First-principles data

Compound	Space group	Theory	Result
CrWCN	Pmm2	MACE-MPA-0 (machine-learned potential)	shear modulus (VRH average) 175.7 GPa; Hill-averaged Young's modulus 453.2 GPa; ν$_H$ 0.289
Cd2GeSiO6	R3	DFT (PBEsol)	shear modulus (VRH average) 60.84 GPa; Hill-averaged Young's modulus 163.6 GPa; elastic modulus C$_{11}$ 332.8 GPa; elastic modulus C$_{12}$ 148.9 GPa; elastic modulus C$_{13}$ 100.6 GPa; elastic modulus C$_{33}$ 247.2 GPa
PtAu	P4/mmm	EAM (force field)	shear modulus (VRH average) 40.98 GPa; Hill-averaged Young's modulus 115.0 GPa; ΔH$_{mix}$ from the Fm$\bar{3}$m end members Pt and Au 47.12 meV per atom; ν$_H$ 0.403; isotropic aggregate V$_P$ 3.634 km/s; v$_t$ (polycrystal) 1.465 km/s
ordered Sn$_{0.5}$Ge$_{0.5}$Se$_2$	C2/m	PET-OMAD-S+D3(BJ) (machine-learned potential)	shear modulus (VRH average) 17.26 GPa; Hill-averaged Young's modulus 46.25 GPa; ν$_H$ 0.340